Compound, Space group, System, Functional, Result
RuNiCuAl2, I4mm, -1.2% uniaxial strain along [110], hybrid DFT (HSE06), density of states within about 0.2 eV of the Fermi level 0.294 states/eV per atom
Al₂MoRh₃, P4/mmm, -, LDA (VWN), density of states within about 0.2 eV of the Fermi level 0.401 states/eV per atom
MnP-type nickel monosilicide, Pnma, +1% uniaxial strain along [100], r2SCAN+rVV10, "density of states within about 0.2 eV of the Fermi level 0.235 states/eV per atom; energy relative to the unstrained cell 0.760 meV/atom; uniaxial stress, positive in tension 2.066 GPa"
Ag₃IrSc₄, P4/mmm, -, DFT (r2SCAN), density of states within about 0.2 eV of the Fermi level 0.728 states/eV per atom
CoInIrSc, F4̄3m, -, rSCAN, density of states within about 0.2 eV of the Fermi level 0.359 states/eV per atom; mean Fermi velocity 2.884 10⁵ m/s
CuIr, R3̄m, -, DFT (PBEsol), density of states within about 0.2 eV of the Fermi level 1.124 states/eV per atom; mean Fermi velocity 3.791 10⁵ m/s; shear modulus (Hill average) 110.0 GPa; Young's modulus (Hill average) 291.0 GPa; elastic constant C11 482.0 GPa; elastic constant C12 210.0 GPa
Al₅Rh₂Ru₃, P2/m, -, AM05, density of states within about 0.2 eV of the Fermi level 0.555 states/eV per atom
SnSTe, P-6m2, -, DFT (PBEsol), density of states within about 0.2 eV of the Fermi level 0.637 states/eV per atom